Computed values

crystal, theory, remark, result
amorphous Sb24Ge6Se70, r2SCAN+rVV10, a learned potential made the glass, harmonic heat capacity at 500 K 0.276 J/(g K); harmonic heat capacity at 600 K 0.278 J/(g K)
Fe61Ta20Cr19 metallic glass (at.%), DFT (r2SCAN), a learned potential made the glass; some cells are partly ordered, harmonic heat capacity at 100 K 0.182 J/(g K); harmonic heat capacity at 150 K 0.238 J/(g K); harmonic heat capacity at 200 K 0.266 J/(g K); harmonic heat capacity at 250 K 0.281 J/(g K); harmonic heat capacity at 300 K 0.289 J/(g K); harmonic heat capacity at 400 K 0.299 J/(g K)
amorphous Fe55B25Al20, DFT (r2SCAN), a learned potential made the glass, harmonic heat capacity at 100 K 0.242 J/(g K); harmonic heat capacity at 150 K 0.364 J/(g K); harmonic heat capacity at 200 K 0.443 J/(g K); harmonic heat capacity at 250 K 0.496 J/(g K); harmonic heat capacity at 300 K 0.531 J/(g K); harmonic heat capacity at 400 K 0.573 J/(g K)
"a-B51C14N35 (at.%, mass density 2.341 g cm⁻³)", r2SCAN+rVV10, a learned potential made the glass, harmonic heat capacity at 500 K 1.38 J/(g K); harmonic heat capacity at 600 K 1.53 J/(g K)
amorphous Zr57Sc35Sr8 oxide, r2SCAN+rVV10, a learned potential made the glass, harmonic heat capacity at 500 K 0.600 J/(g K); harmonic heat capacity at 600 K 0.619 J/(g K)
"a-B55C45 (at.%, mass density 1.719 g cm⁻³)", r2SCAN+rVV10, a learned potential made the glass, harmonic heat capacity at 500 K 1.55 J/(g K); harmonic heat capacity at 600 K 1.70 J/(g K)
a-N55Si45 (mass density 3.016 g cm⁻³), r2SCAN+rVV10, a learned potential made the glass, harmonic heat capacity at 100 K 0.157 J/(g K); harmonic heat capacity at 150 K 0.311 J/(g K); harmonic heat capacity at 200 K 0.457 J/(g K); harmonic heat capacity at 250 K 0.585 J/(g K); harmonic heat capacity at 300 K 0.693 J/(g K); harmonic heat capacity at 400 K 0.853 J/(g K)
a-Hf0.6La0.4O1.377N0.282, r2SCAN+rVV10, a learned potential made the glass, harmonic heat capacity at 100 K 0.131 J/(g K); harmonic heat capacity at 150 K 0.187 J/(g K); harmonic heat capacity at 200 K 0.228 J/(g K); harmonic heat capacity at 250 K 0.258 J/(g K); harmonic heat capacity at 300 K 0.280 J/(g K); harmonic heat capacity at 400 K 0.306 J/(g K)
a-Ge5Sb32Se63 (at.%), r2SCAN+rVV10, a learned potential made the glass, harmonic heat capacity at 500 K 0.266 J/(g K); harmonic heat capacity at 600 K 0.267 J/(g K)
amorphous Ge21In20P12Se47, r2SCAN+rVV10, a learned potential made the glass, harmonic heat capacity at 500 K 0.309 J/(g K); harmonic heat capacity at 600 K 0.311 J/(g K)
Co44Fe33B23 metallic glass (at.%), DFT (r2SCAN), a learned potential made the glass, harmonic heat capacity at 100 K 0.228 J/(g K); harmonic heat capacity at 150 K 0.328 J/(g K); harmonic heat capacity at 200 K 0.390 J/(g K); harmonic heat capacity at 250 K 0.429 J/(g K); harmonic heat capacity at 300 K 0.455 J/(g K); harmonic heat capacity at 400 K 0.486 J/(g K)
amorphous As15Ge13Se72, r2SCAN+rVV10, a learned potential made the glass, harmonic heat capacity at 500 K 0.315 J/(g K); harmonic heat capacity at 600 K 0.317 J/(g K)
a-(TiO2)0.844(HfO2)0.115(Bi2O3)0.042, r2SCAN+rVV10, a learned potential made the glass, harmonic heat capacity at 500 K 0.614 J/(g K); harmonic heat capacity at 600 K 0.636 J/(g K)
a-(Al2O3)0.695(ZrO2)0.305, r2SCAN+rVV10, a learned potential made the glass, harmonic heat capacity at 100 K 0.198 J/(g K); harmonic heat capacity at 150 K 0.348 J/(g K); harmonic heat capacity at 200 K 0.480 J/(g K); harmonic heat capacity at 250 K 0.588 J/(g K); harmonic heat capacity at 300 K 0.671 J/(g K); harmonic heat capacity at 400 K 0.785 J/(g K)
amorphous In54Sn25Zn21 oxide, r2SCAN+rVV10, a learned potential made the glass, harmonic heat capacity at 500 K 0.440 J/(g K); harmonic heat capacity at 600 K 0.452 J/(g K)
a-(Al2O3)0.626(ZrO2)0.374, r2SCAN+rVV10, a learned potential made the glass, harmonic heat capacity at 500 K 0.817 J/(g K); harmonic heat capacity at 600 K 0.857 J/(g K)